Formula & Symmetry & System & Theory & Remark & Result \\
\hline
4H-SiC & - & F-B pair (F$_\text{i}$–B$_\text{C}$), 4H polytype, charge +1, spin 1/2, on the quasi-cubic site of C, about Cs symmetry, nucleus: C with 4 Si at 1.84 to 1.91 Å, 2.92 Å from the atom with the most spin & r²SCAN on HSE06 geometries & - & net spin on the atom (in its Voronoi cell) 0.102 electrons \\
Si & - & interstitial H atom, charge 0, spin 1/2, about D3d symmetry, nucleus: Si with 4 Si at 2.35 to 2.36 Å, 4.15 Å from the atom with the most spin, mean of 6 alike & HSE06 & this charge is never the stable one; probably depends on the cell's size & net spin on the atom (in its Voronoi cell) 0.003 electrons; net s spin on the atom (in its PAW sphere) 0.001 electrons \\
InGaZnO$_4$ & P2/m & In-site vacancy, Ga and Zn ordered in rows, charge 0, spin 1/2, on the In site with 6 O at a mean 2.19 Å, about C1 symmetry, nucleus: O with 1 O at 1.31 Å, 1 Zn at 2.22 Å and 1 In at 2.39 Å, 1.31 Å from the atom with the most spin & r²SCAN on HSE06 geometries & the state is in doubt & net spin on the atom (in its Voronoi cell) 0.458 electrons \\
α-Al2O3 & R-3c & interstitial C, charge +1, spin 1/2, about C1 symmetry, nucleus: C with 2 O at 1.37 to 1.45 Å and 1 Al at 1.86 Å, part of the defect and with the most spin & r²SCAN on HSE06 geometries & this charge is never the stable one & net spin on the atom (in its Voronoi cell) 0.727 electrons \\
bixbyite In$_2$O$_3$ & - & In-site vacancy, charge +1, spin 1, on the In site with 6 O at a mean 2.19 Å, about C1 symmetry, nucleus: O with 1 O at 1.31 Å and 1 In at 2.47 Å, 3.66 Å from the atom with the most spin, mean of 2 alike & r²SCAN on HSE06 geometries & a lower, rearranged state exists; the state is in doubt & net spin on the atom (in its Voronoi cell) 0.467 electrons \\
beta-Si3N4 & P63/m & Ge on Si's site next to interstitial O, charge -1, spin 1/2, about C1 symmetry, nucleus: Si with 4 N at 1.71 to 1.74 Å, 2.84 Å from the atom with the most spin & HSE06 & this charge is never the stable one & net spin on the atom (in its Voronoi cell) -0.001 electrons; net p spin on the atom (in its PAW sphere) -0.001 electrons; net d spin on the atom (in its PAW sphere) 0.001 electrons \\
o-HfO$_2$ & Pca2$_1$ & Hf-site vacancy, charge -1, spin 1/2, about C1 symmetry, nucleus: Hf with 7 O at 2.06 to 2.39 Å, 3.23 Å from the atom with the most spin & r²SCAN on HSE06 geometries & the state is in doubt; the electron may be partly the host's own & net spin on the atom (in its Voronoi cell) -0.003 electrons \\
HfZrO$_4$ & Pc & Ti on the Hf site, polar orthorhombic phase, Hf and Zr in alternate (001) planes, charge -1, spin 1/2, about C1 symmetry, nucleus: Zr with 7 O at 2.05 to 2.25 Å, 3.42 Å from the atom with the most spin & DD-PBE0 on HSE06 geometries & - & net spin on the atom (in its Voronoi cell) 0.002 electrons \\
sinoite (Si$_2$N$_2$O) & - & H-C pair (H$_\text{i}$–C$_\text{N}$), charge -1, spin 1/2, about C1 symmetry, nucleus: Si with 1 O at 1.64 Å, 2 N at 1.73 to 1.74 Å and 1 C at 1.77 Å, 2.21 Å from the atom with the most spin & DD-PBE0 on HSE06 geometries & this charge is never the stable one & net spin on the atom (in its Voronoi cell) 0.001 electrons \\
hexagonal La$_2$O$_3$ & - & vacancy-vacancy pair (V$_\text{O}$–V$_\text{O}$), charge -3, spin 3/2, on the O site with 4 La at a mean 2.39 Å and the O site with 4 La at a mean 2.39 Å, about C2h symmetry, nucleus: La with 5 O at 2.40 to 2.90 Å, with the most spin, mean of 2 alike & PBEsol on HSE06 geometries & the ground state is unsure & net spin on the atom (in its Voronoi cell) 0.486 electrons \\
monoclinic ZrO$_2$ & P2$_1$/c & O-O pair (O$_\text{i}$–O$_\text{i}$), charge +1, spin 1/2, about C1 symmetry, nucleus: Zr with 8 O at 2.10 to 2.28 Å, 2.22 Å from the atom with the most spin & HSE06 & - & net spin on the atom (in its Voronoi cell) -0.012 electrons; net s spin on the atom (in its PAW sphere) -0.002 electrons; net p spin on the atom (in its PAW sphere) -0.001 electrons; net d spin on the atom (in its PAW sphere) -0.008 electrons \\
C & Fd-3m & N on C's site next to a vacancy of C, charge -2, spin 1/2, about Cs symmetry, nucleus: C with 4 C at 1.49 to 1.55 Å, 1.49 Å from the atom with the most spin, mean of 2 alike & r²SCAN on HSE06 geometries & - & net spin on the atom (in its Voronoi cell) -0.007 electrons \\
quartz (SiO$_2$) & P3$_2$21 & H-vacancy pair (H$_\text{i}$–V$_\text{Si}$), charge 0, spin 1/2, about C1 symmetry, nucleus: Si with 4 O at 1.60 to 1.61 Å, 4.09 Å from the atom with the most spin & HSE06 & - & net spin on the atom (in its Voronoi cell) 0.000 electrons \\
cubic Y$_2$O$_3$ & Ia$\bar{3}$ & Y-site vacancy, charge +1, spin 1, on the Y site with 6 O at a mean 2.28 Å, about C1 symmetry, nucleus: Y with 6 O at 2.23 to 2.32 Å, 2.28 Å from the atom with the most spin & DD-PBE0 on HSE06 geometries & the state is in doubt & net spin on the atom (in its Voronoi cell) -0.002 electrons \\
zincblende SiGe & - & interstitial C atom, an ordered alloy, charge -1, spin 1/2, about Cs symmetry, nucleus: Ge with 4 Si at 2.37 to 2.40 Å, 3.72 Å from the atom with the most spin, mean of 2 alike & r²SCAN on HSE06 geometries & - & net spin on the atom (in its Voronoi cell) 0.026 electrons \\
zircon-type HfSiO$_4$ & - & Si-site vacancy, charge 0, spin 1, about C1 symmetry, nucleus: Hf with 8 O at 1.97 to 2.36 Å, 4.19 Å from the atom with the most spin & r²SCAN on HSE06 geometries & a lower, rearranged state exists; the state is in doubt & net spin on the atom (in its Voronoi cell) 0.004 electrons \\
GaAs & - & interstitial C atom, charge +1, spin 1/2, about C2v symmetry, nucleus: Ga with 4 As at 2.44 to 2.45 Å, 7.33 Å from the atom with the most spin, mean of 4 alike & DD-PBE0 on HSE06 geometries & - & net spin on the atom (in its Voronoi cell) 0.003 electrons \\
InP & - & vacancy-vacancy pair (V$_\text{P}$–V$_\text{In}$), charge +1, spin 1/2, about Cs symmetry, nucleus: In with 4 P at 2.52 to 2.62 Å, 6.36 Å from the atom with the most spin, mean of 2 alike & r²SCAN on HSE06 geometries & - & net spin on the atom (in its Voronoi cell) 0.009 electrons \\